Simulation summary

Calculations on CuNiIr (I4mm) (at 10 gigapascals) with PET-OMat-S (machine-learned potential) yield an atomic volume of 12.0 Å³/atom.
With WC, we obtain for CsLiZnO2 (I-4m2) a conduction-band effective mass of 0.32 m_e.